Computed values

r2SCAN+rVV10 predicts that monoclinic Ru2Pd3Sb5 (space group C2/m, #12) has a volumetric mass density of 9.62 g cm⁻³, an energy relative to competing phases of 55 meV/atom, an E_coh of 4.38 eV/atom and a density of states at the Fermi level of 0.38 per eV per atom.
r2SCAN+rVV10 gives Ag2TaSbO6 (space group C2/m) a volumetric mass density of 8.62 g cm⁻³, an energy relative to competing phases of 17 meV/atom and an E_coh of 5.17 eV/atom.
r2SCAN+rVV10 predicts that monoclinic MgGe2Se5 (space group P2_1, #4) has a volumetric mass density of 4.57 g cm⁻³, an energy relative to competing phases of 53 meV/atom and an E_coh of 3.48 eV/atom.
r2SCAN+rVV10 gives triclinic BaFe2O3(OH)2·9H2O (space group P-1, #2) a volumetric mass density of 2.53 g cm⁻³, an energy relative to competing phases of 35 meV/atom and an E_coh of 3.92 eV/atom.
DFT (r2SCAN) predicts that orthorhombic CuMgOF2 (space group Pnnm, #58) has a volumetric mass density of 4.14 g cm⁻³, an energy relative to competing phases of 153 meV/atom, an E_coh of 4.50 eV/atom and a density of states at the Fermi level of 0.19 per eV per atom.
DFT (r2SCAN) predicts that rock-salt CrSe (space group Fm-3m) has a volumetric mass density of 5.77 g cm⁻³, an energy relative to competing phases of 28 meV/atom, an E_coh of 3.70 eV/atom and a density of states at the Fermi level of 0.39 per eV per atom. Experimentally, CrSe (hexagonal, P63/mmc) has a density of 6.1 g/cm³ (298 K).
DFT (r2SCAN) gives Mn3Ga2Al2 (space group C2/m) a volumetric mass density of 6.01 g cm⁻³, an energy relative to competing phases of 37 meV/atom, an E_coh of 3.45 eV/atom and a density of states at the Fermi level of 0.38 per eV per atom.
r2SCAN+rVV10 gives trigonal Si2O3I2 (space group P321, #150) a volumetric mass density of 3.14 g cm⁻³, an energy relative to competing phases of 62 meV/atom and an E_coh of 5.03 eV/atom.
DFT (r2SCAN) predicts that Ba2SrSeO6 (space group Fm-3m) has a volumetric mass density of 6.07 g cm⁻³, an energy relative to competing phases of -46 meV/atom and an E_coh of 4.86 eV/atom.
DFT (r2SCAN) predicts that orthorhombic molybdenum(III) oxide (space group Pbcn, #60) has a volumetric mass density of 7.69 g cm⁻³, an energy relative to competing phases of 115 meV/atom and an E_coh of 5.74 eV/atom.
DFT (r2SCAN) gives triclinic Ga2B (space group P1, #1) a volumetric mass density of 5.26 g cm⁻³, an energy relative to competing phases of 73 meV/atom, an E_coh of 3.88 eV/atom and a density of states at the Fermi level of 0.18 per eV per atom.
DFT (r2SCAN) gives orthorhombic Co2Ni4Si3 (space group Amm2, #38) a volumetric mass density of 7.56 g cm⁻³, an energy relative to competing phases of 39 meV/atom, an E_coh of 5.09 eV/atom and a density of states at the Fermi level of 0.36 per eV per atom.
DFT (r2SCAN) gives hexagonal Sr3MoTe5 (space group P-62m, #189) a volumetric mass density of 5.84 g cm⁻³, an energy relative to competing phases of 176 meV/atom and an E_coh of 3.77 eV/atom.
DFT (r2SCAN) predicts that Ti7Ge (space group Pmmn) has a volumetric mass density of 5.09 g cm⁻³, an energy relative to competing phases of 37 meV/atom, an E_coh of 4.80 eV/atom and a density of states at the Fermi level of 0.61 per eV per atom.
r2SCAN+rVV10 predicts that cubic lead fluoride (space group Fm-3m, #225) has a volumetric mass density of 7.96 g cm⁻³ and an E_coh of 4.20 eV/atom. In the lab, PbF2 (Fm-3m) shows a density of 7.76 g/cm³ (fluorite, single crystal, 298 K, X-ray density). In the lab, PbF2 (PbCl2 type, Pnma) shows a cohesive energy of 244.2 kcal/mol.
DFT (r2SCAN) gives tetragonal Ag2AlBO4 (space group P-42m, #111) a volumetric mass density of 6.10 g cm⁻³, an energy relative to competing phases of 149 meV/atom and an E_coh of 5.15 eV/atom.